First-principles data

## orthorhombic YCo$_2$Al$_5$ in #71
r2SCAN results
ρλ figure of merit along the worst transport axis: 18.0 ×10⁻¹⁶ Ω m²

## Sr2RhIrSn4 in Amm2
r2SCAN results
ρλ figure of merit along the worst transport axis: 25.8 ×10⁻¹⁶ Ω m²